First-principles data

isolated system of one neutral krypton atom and one neutral tellurium atom, head-on impact, CM-frame energies, lowest electronic state obtained
functional: scalar-relativistic PBE0
remark: not checked against measurements
minimum interatomic separation R_min in a collision at 1 eV: 2.643 Å
minimum interatomic separation R_min in a collision at 3 eV: 2.158 Å
minimum interatomic separation R_min in a collision at 10 eV: 1.834 Å
minimum interatomic separation R_min in a collision at 30 eV: 1.546 Å
minimum interatomic separation R_min in a collision at 100 eV: 1.222 Å
minimum interatomic separation R_min in a collision at 300 eV: 0.942 Å